First-principles data

According to r²SCAN+U, CdMnO₆V₂ (C2/m) has a largest site-resolved magnetic moment of 4.02 μ_B, a μ0M of 0.53 T and an energy of the lowest non-ferromagnetic order relative to the ferromagnetic state of 3 meV per magnetic atom. According to r2SCAN, Cs3TaSnAs4 (C2/m) has a theoretical density of 4.33 g/cm^3 and a cohesive energy Ec of 3.27 eV atom⁻¹. At the PBE level, LiMgPtSb (F4̄3m) shows a theoretical density of 8.27 g/cm^3, a decomposition energy ΔEd (compound minus competing phases) of 104 meV atom⁻¹, a cohesive energy Ec of 3.44 eV atom⁻¹ and a DOS at the Fermi level of 0.12 per eV per atom. According to PBE, LuPtSi (Pnma) has a V/N of 18.0 Å^3/atom. At the r²SCANh level, half-Heusler LiMgSb shows a magnetic moment per atom of 0.00 μB/atom. At the r2SCAN level, BaO₃Tc (P6₃/mmc) shows a largest site-resolved magnetic moment of 1.39 μ_B, a μ0M of 0.00 T and an energy of the lowest non-ferromagnetic order relative to the ferromagnetic state of -129 meV per magnetic atom. According to HSEsol, GeLiSe₃Sr (P3̄1m) has a magnetic moment per atom of 0.00 μB/atom. At the r²SCAN+rVV10 level, AgBr₄Fe (I4̄) shows a theoretical density of 4.41 g/cm^3, a decomposition energy ΔEd (compound minus competing phases) of 2 meV atom⁻¹ and a cohesive energy Ec of 2.93 eV atom⁻¹. According to the learned potential PET-MAD (on structures that it relaxed and DFT didn't), NaORb (P4/nmm) (ion: Na, by: vacancy) has a vacancy-mediated Na migration barrier (MLIP) of 0.40 eV. At the r2SCAN level, B₃Mn₂V (Cmcm) shows a V/N of 8.6 Å^3/atom. At the r²SCAN+U fit to orders, Monte Carlo level, Mn₂O₆V (P4₂/mnm) (transition: Curie) shows a Curie point from a fit to magnetic orderings of 152 K. According to HSE06, BeP2O6 (P43212) has a calculated minimum direct band gap of 8.03 eV. According to a learned potential, which relaxed it where DFT didn't, F₂Mn₂O (I4₁/amd) has a volume from machine-learning force field relaxation without DFT refinement of 13.46 Å^3/atom, a formation energy E_f from a purely MLIP-based relaxation of -2.502 eV atom⁻¹ and an energy above the convex hull after relaxation with a machine-learned potential alone of 107 meV atom⁻¹. At the r²SCAN+U level, CrTiO3(OH) (Pmc21) shows a magnetic moment per atom of 0.00 μB/atom. At the HSEsol level, CsMgSb (P63/mmc) shows an E_form of -0.57 eV atom⁻¹. At the r2SCAN level, B₂F₂O₃Pb (P31m) shows a theoretical density of 6.24 g/cm^3, a decomposition energy ΔEd (compound minus competing phases) of -24 meV atom⁻¹ and a cohesive energy Ec of 5.78 eV atom⁻¹. According to r²SCAN+U, AlCr2Ta3O12 (I41md) has a theoretical density of 7.49 g/cm^3 and a decomposition energy ΔEd (compound minus competing phases) of 14 meV atom⁻¹. At the r²SCAN+U+rVV10 level, AsCo₂FO₄ (I4₁/amd) shows a maximal altermagnetic spin-splitting energy of 0.41 eV, an avg. altermagnetic splitting ΔE_avg of 0.052 eV and an energy gain of the most stable altermagnetic configuration over the lowest non-altermagnetic one of 0.5 meV per magnetic atom. At the r2SCAN level, BaGe₄Ir₄ (I4/m) shows a theoretical density of 11.55 g/cm^3, a decomposition energy ΔEd (compound minus competing phases) of 111 meV atom⁻¹, a cohesive energy Ec of 5.54 eV atom⁻¹ and a DOS at the Fermi level of 0.42 per eV per atom. At the HSE06 level, KScTe₄ (P4/nbm) shows a calculated minimum direct band gap of 1.24 eV. According to r2SCAN, IrSiV₆ (Pm3̄) has a theoretical density of 8.31 g/cm^3, a decomposition energy ΔEd (compound minus competing phases) of 19 meV atom⁻¹, a cohesive energy Ec of 5.49 eV atom⁻¹ and a DOS at the Fermi level of 1.04 per eV per atom. At the r2SCAN level, PtTi₂ (I4/mcm) shows a V/N of 17.1 Å^3/atom. According to r2SCAN, CuZnPS4 (I-4) has an E_form of -0.50 eV atom⁻¹. At the r²SCAN+rVV10 level, LuCl2F (P63/mmc) shows a magnetic moment per atom of 0.00 μB/atom. According to r²SCAN+rVV10, Cs2Ac3SbPo4 (R-3m) has a V/N of 46.0 Å^3/atom. According to PBE, Fe₂MnP₆ (P2/m) has a magnetic moment per atom of 0.11 μB/atom. According to r2SCAN, BeBrF₄Li₃ (R3m) has a theoretical density of 2.47 g/cm^3. According to PBE, F₆Mn₂Ni (P3̄1m) has an E_form of -2.08 eV atom⁻¹. According to r2SCAN, RhBO3 (R-3c) has a theoretical density of 5.96 g/cm^3, a decomposition energy ΔEd (compound minus competing phases) of -39 meV atom⁻¹ and a cohesive energy Ec of 5.79 eV atom⁻¹. According to r²SCAN+rVV10, OSr₂Te (P4/nmm) has a theoretical density of 4.94 g/cm^3, a decomposition energy ΔEd (compound minus competing phases) of 1 meV atom⁻¹ and a cohesive energy Ec of 4.85 eV atom⁻¹. At the r²SCAN+U level, Suzuki-type Cl₈MnNa₆ shows a maximum spin polarization of the current over all directions of 0.0 %, a maximal altermagnetic spin-splitting energy of 0.00 eV and an avg. altermagnetic splitting ΔE_avg of 0.000 eV. At the r²SCAN+rVV10 level, Cl₆Cs₂NiV (Fm3̄m) shows a magnetic moment per atom of 0.50 μB/atom.